DFT-PBEsol run on Ir3Ru2 (space group #139) finished: density of states N(E) averaged over approximately EF ± 0.2 eV = 0.844 states/eV per atom
DFT (r2SCAN) run on hafnon (hafnium silicate), +0.75% [110] uniaxial strain finished: calculated minimum direct band gap = 6.368 eV
DFT (r2SCAN) run on Mn4WIn3 (space group P4/mmm) finished: density of states N(E) averaged over approximately EF ± 0.2 eV = 0.653 states/eV per atom, spin polarization near the Fermi level = -11.20 %, maximum site-projected spin moment = 3.527 Bohr magnetons
r2SCAN0 run on TlMgSbBr6 (space group #162) (remark: doubtful: it includes the strain energy of another functional's geometry) finished: total energy with respect to the P312-ordered phase = 42.29 meV atom⁻¹
hybrid DFT (HSE06) run on bismuth indate (space group #54) finished: heat of formation = -1.36 eV/atom
vdW-DF-cx run on MgTi2C (space group #166), applied [11-20]–[0001] shear of +1.8% finished: density of states N(E) averaged over approximately EF ± 0.2 eV = 0.536 states/eV per atom, average band velocity magnitude at EF = 2.665 10⁵ m/s
PET-OMat-S (machine-learned potential) run on Nb4Ge3 (space group #139) finished: bulk modulus B = 154 GPa
rMS-RPBEl run on CoPt2Ni8 (space group #12), (010) biaxial strain, ε = +1% finished: net spin moment = 0.75 Bohr magnetons per atom
PBEsol+SOC run on ordered Mg0.25Cd0.25Zn0.5O (space group #65) (remark: doubtful) finished: harmonic average of the effective mass of holes over crystal directions = 0.812 mₑ
r2SCAN+D3(BJ) run on ZrSn2Se6 (space group #164) finished: C13 = 11.03 GPa, C33 = 31.65 GPa, C44 = 9.31 GPa, Poisson's ratio νH in the Hill approximation = 0.239
DFT-PBEsol run on ScInS2 (space group #194) finished: heat of formation = -1.36 eV/atom
DFT (r2SCAN) run on HfSn3O8 (space group P2) finished: atomic volume = 12.0 Å3/atom
MVS run on copper aluminate spinel, uniaxial strain ∥ [001]: +1%, transverse dimensions constant finished: density of states N(E) averaged over approximately EF ± 0.4 eV = 0.418 states/eV per atom, spin polarization near the Fermi level = -99.53 %, maximum site-projected spin moment = 0.673 Bohr magnetons
CAM-B3LYP run on stannite-type Cu2CdGeTe4, applied [110]–[001] shear of +1.5% finished: calculated minimum direct band gap = 2.911 eV
DFT-PBEsol run on KCdCl2Br (space group #123) finished: calculated band gap Eg = 1.31 eV
PBEsol+DMFT run on L10 NiFe finished: maximum PM-phase persistent d-shell moment = 2.075 Bohr magnetons, max. instantaneous d moment = 2.499 Bohr magnetons